| compound | symmetry | theory | bulk elastic modulus [GPa] |
|---|---|---|---|
| ScAl2V8(BO3)11 | R32 | r2SCAN | 206 |